At the PBE+U level, intermetallic Eu2Ag11Cu (space group Pmc2_1) shows a calculated k-mesh bandgap (can be wider than the actual bandgap, values under 0.1 eV given as 0) of 0.00 eV. At the r2SCAN meta-GGA level, SrFeVF7 (strontium iron vanadium fluoride) (space group C2) shows a calculated k-mesh bandgap (can be wider than the actual bandgap, values under 0.1 eV given as 0) of 0.11 eV.